We ran r2SCAN+rVV10 on a Cl atom (bonded to Cl, and to Ir of the surface) of intact adsorbed Cl2 on Ir(111), with a quarter layer of O in fcc hollows (2×2) (coverage 0.98 per nm²) (remark: at best metastable, as a reacted form is lower) and found that its bond length d(Cl-Cl) is 2.24 Å, its r(Cl_ads–Ir_surf) is 2.29 Å and its perpendicular height above the outermost heavy atom of the adsorbate-free substrate is 1.0 Å. We ran r2SCAN+rVV10 on a Cl atom (bonded to Cl, and to Zn of the surface) of intact adsorbed Cl2 on bare a-InGaZnO4 surface (adsorbate coverage of 0.86 per nm²) (remark: one small patch, and a learned potential made the glass; partly dissociated, with a bond stretched by over 18%; at best metastable, as a reacted form is lower) and found that its bond length d(Cl-Cl) is 2.37 Å, its r(Cl_ads–Zn_surf) is 2.40 Å and its perpendicular height above the outermost heavy atom of the adsorbate-free substrate is 0.6 Å.